Formula	Symmetry	Functional	Result	expt.
SrRuO3	P21/m, #11	r²SCAN shifted to the HSE06 gap	static refractive index n(0) 2.30; optical permittivity ε_opt 5.31; optical constant n at 589 nm 2.46; long-wavelength Δn 0.311; double refraction for 589 nm light 0.422; direct absorption onset at α = 1 μm⁻¹ 2.67 eV	-
Rb2NpNb3O12	R-3m, #166	r²SCAN shifted to the HSE06 gap+SOC	static refractive index n(0) 2.11; optical permittivity ε_opt 4.43; optical constant n at 589 nm 2.21; long-wavelength Δn 0.047; double refraction for 589 nm light 0.037; direct absorption onset at α = 1 μm⁻¹ 2.68 eV	-
Na2PbCeSe4	P2/m, #10	r²SCAN+rVV10 shifted to the HSE06 gap	static refractive index n(0) 2.75; optical permittivity ε_opt 7.55; optical constant n at 589 nm 3.05; long-wavelength Δn 0.378; double refraction for 589 nm light 0.434; direct absorption onset at α = 1 μm⁻¹ 1.39 eV	-
W2MoS6	P-6m2, #187	r²SCAN+rVV10 shifted to the HSE06 gap	static refractive index n(0) 3.30; optical permittivity ε_opt 10.9; optical constant n at 589 nm 3.98; long-wavelength Δn 0.749; double refraction for 589 nm light 1.443; direct absorption onset at α = 1 μm⁻¹ 2.14 eV	-
Rb2In2B2P4O16(OH)2	P-1	r²SCAN shifted to the HSE06 gap	static refractive index n(0) 1.60; optical permittivity ε_opt 2.55; optical constant n at 589 nm 1.61; long-wavelength Δn 0.017; double refraction for 589 nm light 0.018; Abbe number 79	-
TlInCl2	P4mm, #99	r²SCAN+rVV10 shifted to the HSE06 gap	static refractive index n(0) 2.28; optical permittivity ε_opt 5.22; optical constant n at 589 nm 2.47; long-wavelength Δn 0.008; double refraction for 589 nm light 0.008; Abbe number 6.8	-
NaCoAsCl6	P312, #149	r²SCAN+U shifted to the HSE06 gap	static refractive index n(0) 1.99; optical permittivity ε_opt 3.95; optical constant n at 589 nm 2.06; long-wavelength Δn 0.063; double refraction for 589 nm light 0.075; Abbe number 18	-
Tl2PtS2	Pbam, #55	r²SCAN shifted to the HSE06 gap	static refractive index n(0) 3.50; optical permittivity ε_opt 12.2; optical constant n at 589 nm 4.37; long-wavelength Δn 0.363; double refraction for 589 nm light 1.106; direct absorption onset at α = 1 μm⁻¹ 1.35 eV	-
CsF4	P21/c, #14	r²SCAN shifted to the HSE06 gap	static refractive index n(0) 1.70; optical permittivity ε_opt 2.91; optical constant n at 589 nm 1.78; long-wavelength Δn 0.691; double refraction for 589 nm light 0.824; Abbe number 12	-
GdSb2O4I	P4/mmm	r²SCAN shifted to the HSE06 gap	static refractive index n(0) 2.61; optical permittivity ε_opt 6.83; optical constant n at 589 nm 2.97; long-wavelength Δn 0.142; double refraction for 589 nm light 0.244; direct absorption onset at α = 1 μm⁻¹ 2.01 eV	-
51R-SiC	-	r²SCAN shifted to the HSE06 gap	static refractive index n(0) 2.50; optical permittivity ε_opt 6.25; optical constant n at 589 nm 2.57; long-wavelength Δn 0.041; double refraction for 589 nm light 0.049; Abbe number 31	SiC (moissanite, P63mc): refractive index 2.69 (single crystal); SiC (phase not stated): electronic permittivity 6.5, size of the birefringence 0.043 (visible)
FrLa2F7	Cmmm, #65	r²SCAN shifted to the HSE06 gap	static refractive index n(0) 1.49; optical permittivity ε_opt 2.23; optical constant n at 589 nm 1.50; long-wavelength Δn 0.013; double refraction for 589 nm light 0.013; Abbe number 80	-